Calculations on C15 Co2Nb (ε_biax = +3% in the (001) plane, all other strains zero) with HSE06 hybrid DFT yield an electronic DOS in a window of about ±0.2 eV centered on the Fermi energy of 0.886 states/eV per atom, an energy relative to the unstrained structure of 36.42 meV atom⁻¹ and a mean in-plane stress σ∥ (positive = tensile) of 14.85 GPa.